According to scalar-relativistic r²SCAN, the technetium–silver neutral-atom pair in isolation (lowest state found, a positive value means Ag is the positive end of the dipole) has a dipole moment μ at an interatomic distance of 2.4 Å of -1.00 D.

At the RPBE//r²SCAN+rVV10 level, the reaction O-H* + HfCl4 → O-HfCl3* + HCl on disordered RuO2 layer on Ru(0001), with 3.8 OH per nm² (a model of ruthenium's native oxide) (1.57 nm² cell) (remark: r2SCAN+rVV10 missed its lab check on barriers; a structure isn't fully relaxed; includes a change of the surface's moments; its electronic state is in doubt; one patch of a glass that a learned potential made) shows an E_a from the adsorbed state of 1.01 eV.

According to r²SCAN+rVV10//rev-vdW-DF2, an adlayer of Cp on Si-terminated PtSi(011) (axes b < a < c) (supercell area of 1.58 nm²) (remark: not checked against measurements) has an average formation energy per adsorbed species at 5.1 per square nanometre, relative to CH₄ and H₂ in the gas phase of 5.75 eV.

At the r²SCAN on r²SCAN+rVV10 geometries level, a C atom (in CH2F; bonded to 2 H and F, and to Si of the surface) of reacted CH2F2 (split into CH2F (on Si) and F (on Si)) on bare NiSi(010), in the setting Pnma, whose b is the shortest axis (coverage 0.89 per nm²) (remark: the thin slab distorts; the surface is metastable, as it has a lower form; other products may be lower) shows a net Bader charge of the carbon atom in the ground state of -0.15 e, an atoms-in-molecules (AIM) charge on C with the core vacancy present and its charge counted of -0.73 e and an adsorbate Bader electron gain in the core-hole state (overstates charge transfer) of 0.44.

According to r²SCAN, an O atom (bonded to 3 In and 1 Zn; 3.18 Å from the defect) at an O vacancy (charge +2; the missing O was bonded to 3 In and 1 Zn; nearest metals In at 2.2 Å, In at 2.6 Å, Zn at 2.7 Å, In at 2.7 Å and In at 3.3 Å) in a-InGaZnO (In:Ga:Zn = 2:1:1) (remark: not checked against measurements; a learned potential made the glass; includes a lasting rearrangement of the glass; without the cell's charged background, about 0.2 eV higher per unit of positive charge; with the core hole its sign may differ) has an initial-state oxygen 1s core-electron binding energy minus its mean value in the film without defects of -0.34 eV and an initial-state O 1s core-level shift (CLS) from the same atom's binding energy in the pristine structure of -0.22 eV.

According to ωB97X-D3(BJ), gaseous MoH2⁺ (sextet, rearranged, cation of: molybdenum dihydride) has a distance between the closest pair of molybdenum and hydrogen atoms of 2.133 Å and a bond angle ∠(H–Mo–H) of 21 °.

According to r²SCAN on HSE06 geometries, a P–H defect pair (P_Si–Hᵢ) in Si₂N₂O [Cmc2₁, No. 36] (charge -1, spin 1/2, about C1 symmetry, nucleus: O with 1 P at 1.63 Å and 1 Si at 1.64 Å, 1.63 Å from the atom with the most spin) (remark: this charge is never the stable one; in a test radical the isotropic part was over 25% off the all-electron value) has an isotropic ¹⁷O HFCC of -13.7 MHz and an axial component of the ¹⁷O hyperfine tensor, (A∥ − A_iso)/2 of -9.21 MHz.

At the r²SCAN+rVV10 level, Hf₀.₅Zr₀.₅O₂, antipolar o-phase (Pbca), Sn on 6.25% of cation sites, 1.56% of O sites vacant and uncompensated (relaxed lattice parameters and positions (zero stress), one Hf₁₅Zr₁₅Sn₂O₆₃ SQS, no configurational averaging) shows an effective coordination of O atoms of 3.4 and an average bond length of O of 2.139 Å.

According to scalar-relativistic r²SCAN, the helium–hafnium neutral-atom pair in isolation (lowest-energy electronic state found) has an energy difference ΔE between the second-lowest and lowest electronic configurations found at a separation of 1.3 Å of 0.64 eV, an energy difference ΔE between the second-lowest and lowest electronic configurations found at a separation of 1.4 Å of 0.54 eV, an energy difference ΔE between the second-lowest and lowest electronic configurations found at a separation of 1.5 Å of 0.44 eV, an energy difference ΔE between the second-lowest and lowest electronic configurations found at a separation of 1.6 Å of 0.36 eV, an energy difference ΔE between the second-lowest and lowest electronic configurations found at a separation of 1.8 Å of 0.26 eV and an energy difference ΔE between the second-lowest and lowest electronic configurations found at a separation of 2 Å of 0.19 eV.

At the optB88-vdW//r²SCAN+rVV10 level, the reaction Hf(NMe2)4 → C8H23HfN4* + H* (by C-H scission; Hf(NMe2)4 = tetrakis(dimethylamido)hafnium) at a full inhibitor layer of benzenethiol (bound by PhSH → C6H5* + S* + ½ H2; 2.0 per nm²), less one molecule per cell, on clean tungsten (110) surface (surface cell area 1.48 nm²) (remark: not checked against measurements) shows an apparent barrier (transition state vs. separated reactants) of -0.80 eV, an E_a from the adsorbed state of 0.62 eV, a ΔE_TS, inhibited minus uninhibited surface, each at its best site of 2.13 eV and a ΔE, separated reactants → adsorbed products of -1.82 eV.

At the GGA-PBEsol level, charge-compensated Ca-doped tetragonal Hf₀.₂₅Zr₀.₇₅O₂ (P42/nmc) with Ca on 3.12% of cation sites and vacancies on 1.56% of O sites (relaxed lattice parameters and positions (zero stress), one Zr₂₄Hf₇CaO₆₃ SQS, no configurational averaging) (remark: not checked against measurements) shows a calculated electronic band gap (counting any defect levels) of 3.95 eV.

According to r²SCAN, a Zn atom (bonded to 5 O; 2.65 Å from the defect) at an O vacancy holding one H (charge -1; as H on metal; the missing O was bonded to 1 Ga and 3 Zn; nearest metals Ga at 1.5 Å, Zn at 1.7 Å, Zn at 1.8 Å, Zn at 2.0 Å and Ga at 3.3 Å) in amorphous gallium zinc oxide with an atomic Ga:Zn ratio of 1:1 (remark: such values missed their lab check; a learned potential made the glass; metals trap two of the electrons, and in HSE06 such forms are almost never as stable as charge +1) has a ⁶⁷Zn NQCC (C_Q) of 14.8 MHz and a quadrupolar asymmetry parameter η_Q of 0.50.

At the r²SCAN + Landauer transport level, the Σ33 (225)[1-10] symmetric tilt grain boundary in rock-salt TiN (remark: this method missed its lab check on pure metals' clean boundaries) shows a Sharvin-corrected specific resistance of 1.87 fΩ m², a mean reflection coefficient for electrons of 70.1 % and an areal Landauer conductance of 0.3759 ×10¹⁵ S/m².

At the HSE06 on r²SCAN geometries level, an O atom (bonded to 2 In and 1 Ga at 1.86 to 2.10 Å) in amorphous In-Ga oxide (In:Ga = 2:1) (defect-free, quenched sample 1) (remark: such values missed their lab check; a learned potential made the glass) shows a ¹⁷O quadrupolar coupling constant C_Q of 5.76 MHz.

At the HSE06 level, an O vacancy in an O-enriched stack of amorphous SiO₂ between Ru(0001) electrodes, 1.1 extra O per nm² (distance to the outermost electrode plane 3.8 Å, interface 2, in am-SiO₂, coordination 2 Si, sheet density 10.5×10¹³ cm⁻²) (remark: one site in one model; run without spin; only its sign was checked against measurements) shows an electron barrier shift (positive for an increase in effective work function) of 0.19 eV.

According to r²SCAN, substitutional lanthanum on an tungsten site in a-WN (averaged over the different sites) (remark: not checked against measurements; a learned potential made the glass; only 1 site gave a value; sites were chosen for an easy hop of the host's atom) has an energy barrier for hopping into an adjacent W vacancy of 0.32 eV and a vacancy-hop activation energy relative to W self-diffusion (migration barrier difference minus binding energy) of -0.66 eV.

At the r²SCAN+rVV10 level, single Mg atom on a freestanding h-BN sheet, one layer thick, with a divacancy (as-landed position, N_sheet = 70 with PBC) shows a HOMO energy referenced to vacuum at the atom-bearing face of -5.35 eV and a lowest unoccupied molecular orbital (LUMO) energy with respect to the vacuum on the atom's side of the sheet of -2.45 eV.

According to scalar-relativistic Hartree-Fock, the sulfur–calcium neutral-atom pair in isolation (lowest-energy state found, zero impact parameter, as a function of c.m. collision energy) (remark: not checked against measurements) has a minimum approach distance at an energy of 1000 eV of 0.4503 Å and a minimum approach distance at an energy of 3000 eV of 0.2913 Å.

At the ωB97M-V//ωB97X-D3(BJ) level, the gas-phase dissociation EtCpH⁺ → C5H5⁺ (SMILES [C]1=CC=CC1) + C2H5 (parent molecule: 1-ethylcyclopentadiene) (remark: not checked against measurements; a ground state's spin is unsure) shows a fragmentation energy at 0 K of 5.00 eV.

According to r²SCAN, substitutional Fe on the Al site at the [001](110) unstable stacking fault in AlRu [Pm-3m, No. 221] (remark: this method probably overstates the magnetism) has a net atomic charge of Fe from Bader analysis, site nearest the fault plane of 0.49 e, a d_min(Fe–X) at the site nearest the fault plane, X = any neighboring atom of 2.437 Å, a QTAIM charge of Fe at a site remote from the fault of 0.53 e and a shortest interatomic distance to Fe at a site far from the fault of 2.552 Å.

According to PBE0-D3(BJ)/SMD//B3LYP-D4, the aqueous Sc(OH)₂(H₂O)-OSc(OH)₂(H₂O) + HF + H₃O⁺ reaction (Sc–O cleavage, Sc₂O₃ cluster model) (3 extra explicit H2O, [etchant] = 1 M (pre-associated), not the lowest path found, metal first coordinates the incoming group) (remark: this method missed its lab check; the metal has fewer neighbors than in many solids, so may react far more easily than its film; the metal may hold too few waters; ωB97M-V's barriers on metals are below measured ones; forms with a further bridge, which can be much lower, were left out) has a ΔG‡(25 °C, largest rise from reactants or any earlier minimum) of 54.3 kJ mol⁻¹.

At the rev-vdW-DF2//r²SCAN+rVV10 level, the reaction N-H* + TiI4 → N-TiI3* + HI on a-Si₃N₄ with an areal density of 4.3 per nm² for NH₂ and 4.3 per nm² for NH (surface cell area 1.16 nm²) (remark: r2SCAN+rVV10 missed its lab check on barriers; its edge-sharing tetrahedra may be unusually reactive; one patch of a glass that a learned potential made; the slab has a lower form) shows an E_a from the adsorbed state of 0.47 eV, an apparent barrier (transition state vs. separated reactants) of -0.64 eV and a max ΔE‡ from a minimum on the path of 0.77 eV.

At the harmonic transition-state theory on optB88-vdW//rev-vdW-DF2 level, the elementary step NHNH* + * → NHN* + H* on Mo(110) (remark: the same calculation in rev-vdW-DF2 missed its lab check on barriers) shows a log10 k_fwd (s⁻¹) at 200 °C of 2.3, a log10 k_fwd (s⁻¹) at 300 °C of 4.3, a log10 k_fwd (s⁻¹) at 400 °C of 5.7, a log10(k_rev/s⁻¹) at 300 °C, per site at unit coverages of -1.1 and a log10 of the reactive uptake coefficient per gas-surface collision at T = 300 °C of 0.0.

According to r²SCAN on r²SCAN+rVV10 geometries, a surface O atom (bonded to H and 2 Al; donating an H bond to O; 2.5 Å below the adsorbate-free surface's top heavy atom) beside intact adsorbed SiH2I2 on amorphous Al₂O₃ with 7.2 OH groups/nm² (surface coverage 0.90 nm⁻²) (remark: one small patch, and a learned potential made the glass; the surface is metastable, as it has a lower form; partly dissociated, with a bond stretched by over 18%; a bond of the surface opens) has a net Bader charge of the oxygen atom in the ground state of -1.57 e and an atoms-in-molecules (AIM) charge on O with the core vacancy present and its charge counted of -0.92 e.

According to HISS, a Si vacancy near the SiO₂/Si₀.₇₅Ge₀.₂₅(001) interface (Si₀.₇₅Ge₀.₂₅ strained to Si) (z = 3.3 Å into Si₀.₇₅Ge₀.₂₅, with z = 0 at interface 2, site surrounded by 1 Ge and 3 Si nearest neighbours) (remark: one site in one model; the defect moves or rebonds away from this site; a nearby site is lower; a lower state of another sort isn't counted; the same calculation in HSE06 missed its lab check) has an energy of the 0/-1 transition level relative to the valence-band edge of Si₀.₇₅Ge₀.₂₅ of 0.00 eV.

According to HSE06-D3(BJ)//r²SCAN+rVV10, the reaction butanal → C4H7O* + H* (as an enolate) on amorphous TiO₂ with 4.1 OH/nm² (surface cell area 1.46 nm²) (remark: r2SCAN+rVV10 missed its lab check on barriers; one patch of a glass that a learned potential made) has an E_a from the adsorbed state of 1.18 eV and an apparent barrier (transition state vs. separated reactants) of -0.05 eV.

According to HSE06 on r²SCAN geometries, an O atom (bonded to 4 In at 2.07 to 2.33 Å) in a-InGaZnO (In:Ga:Zn = 10:1:1) (pristine, quenched model 1) (remark: such values missed their lab check; a learned potential made the glass) has a ¹⁷O quadrupolar coupling constant C_Q of -2.67 MHz.

At the r²SCAN level, a Zn atom (bonded to 4 O at 1.88 to 2.07 Å) in a-InGaZnO (In:Ga:Zn = 1:1:2) (pristine, quenched model 2) (remark: such values missed their lab check; a learned potential made the glass) shows a ⁶⁷Zn NQCC (C_Q) of 23.1 MHz and a quadrupolar asymmetry parameter η_Q of 0.75.

According to r²SCAN, tetragonal P42/nmc ZrO₂ with Ce substituting 6.25% of the cations (epitaxially strained to the (111) plane of the polar phase at +2% biaxial strain, in its own lowest-energy orientation, single Zr₃₀Ce₂O₆₄ SQS) (remark: not checked against measurements; the tetragonal cell is distorted, and is tetragonal only on average) has a ⟨ε_∞⟩ of 5.14.

At the harmonic transition-state theory on RPBE//rev-vdW-DF2 level, the reaction CH2NCH* → CH2N* + CH* on Mo/Si-terminated tetragonal MoSi2(110) shows a log10 k_fwd (s⁻¹) at 200 °C of 4.4, a log10 k_fwd (s⁻¹) at 300 °C of 6.0, a log10 k_fwd (s⁻¹) at 400 °C of 7.1 and a log10(k_rev/s⁻¹) at 300 °C, per site at unit coverages of -5.6.

At the GGA-PBEsol level, one ruthenium atom adsorbed on a 1T-phase SnS₂ monolayer (remark: the same calculation in r2SCAN+rVV10 missed its lab check on barriers; assumes that the spin changes freely along the path; functionals disagree on its spin) shows a lowest-barrier direction's hop activation energy of 2.673 eV.

At the HSE06 level, an interstitial Mg atom (Mgᵢ) in alpha-MoTe₂ (atoms exchanged with reservoirs of the pure elements) (remark: a lower state may be missing; not checked against measurements) shows a midgap formation energy of 0.65 eV, a most stable charge state with the Fermi level at midgap of 2 e, an energy of formation for net charge +2 with the electron chemical potential at the VBM of -0.56 eV, an energy of formation for net charge +1 with the electron chemical potential at the VBM of 0.31 eV and an energy of formation for net charge 0 with the electron chemical potential at the VBM of 1.36 eV.